Computed values

According to r2SCAN+U, monoclinic ferric arsenate (space group P2_1/c) has a rigidity modulus of 41 GPa and a Young's modulus (Y) of 104 GPa. According to r2SCAN+rVV10, AgBaBrO2 (space group Fmmm) has a rigidity modulus of 19.2 GPa and a Young's modulus (Y) of 51 GPa. At the r²SCAN level, ScGaAl2O6 (scandium gallium aluminum oxide) (space group R3) shows a rigidity modulus of 117 GPa and a Young's modulus (Y) of 299 GPa. At the r2SCAN+rVV10 level, AgAuIn2Te4 (silver gold indium telluride) (space group Pbam) shows a rigidity modulus of 14 GPa and a Young's modulus (Y) of 34 GPa. According to r²SCAN, TiVN2 (space group I41/amd) (no spin) has a rigidity modulus of 124 GPa and a Young's modulus (Y) of 332 GPa. At the r2SCAN+rVV10 level, GdPt2Sn intermetallic (space group P6_3/mmc) shows a rigidity modulus of 54 GPa and a Young's modulus (Y) of 144 GPa. At the r²SCAN level, Ta2CuBe3 (space group R-3m) shows a rigidity modulus of 101 GPa and a Young's modulus (Y) of 256 GPa. At the r²SCAN level, B2O5Zn2 (space group P-1) shows a rigidity modulus of 45 GPa and a Young's modulus (Y) of 121 GPa. At the r²SCAN level, MnSn(BO3)2 (space group R-3) shows a rigidity modulus of 72 GPa and a Young's modulus (Y) of 188 GPa. At the r²SCAN level, YZnGa intermetallic (space group P6_3mc) shows a rigidity modulus of 64 GPa and a Young's modulus (Y) of 152 GPa. According to r2SCAN+rVV10, BaAl2TiO6 (barium aluminum titanium oxide) (space group C2/m) has a rigidity modulus of 59 GPa and a Young's modulus (Y) of 152 GPa. According to r²SCAN, Li4PtZnGe2 (space group R3m) has a rigidity modulus of 40 GPa and a Young's modulus (Y) of 102 GPa. According to r2SCAN+rVV10, RbNa3Pd2C4 (rubidium sodium palladium carbide) (space group P3m1) has a rigidity modulus of 14 GPa and a Young's modulus (Y) of 37 GPa. According to r²SCAN, LiMgIr2As (space group Cc) has a rigidity modulus of 35 GPa and a Young's modulus (Y) of 95 GPa. At the r²SCAN level, P2S6Sr2 (space group P2_1/c) shows a rigidity modulus of 17 GPa and a Young's modulus (Y) of 43 GPa. According to r²SCAN, MoCrB4 (molybdenum chromium boride) (space group R3m) has a rigidity modulus of 243 GPa and a Young's modulus (Y) of 575 GPa. At the r²SCAN level, LiScBe2Si2 (lithium scandium beryllium silicide) (space group P-3m1) shows a rigidity modulus of 76 GPa and a Young's modulus (Y) of 177 GPa. At the GGA-PBE level, Nb4ReRu3 intermetallic (space group Im-3m) shows a rigidity modulus of 52.6 GPa and a Young's modulus (Y) of 147 GPa. At the r²SCAN level, lautite (AsCuS) shows a rigidity modulus of 34.6 GPa and a Young's modulus (Y) of 90 GPa. According to r²SCAN, WOs3Ir intermetallic (space group P2_1/m) has a rigidity modulus of 244 GPa and a Young's modulus (Y) of 607 GPa. According to r²SCAN, B6HRb (space group Pm-3m) has a rigidity modulus of 112.8 GPa and a Young's modulus (Y) of 261 GPa. At the r²SCAN level, Li3Lu3As4 (lithium lutetium arsenide) (space group R-3m) shows a rigidity modulus of 58.7 GPa and a Young's modulus (Y) of 138 GPa. According to r2SCAN+U, MnTiO2F2 (space group Pmmm) has a rigidity modulus of 57 GPa and a Young's modulus (Y) of 150 GPa. At the r2SCAN+rVV10 level, Cs2ThF6 (space group Fm-3m) shows a rigidity modulus of 3 GPa and a Young's modulus (Y) of 9 GPa.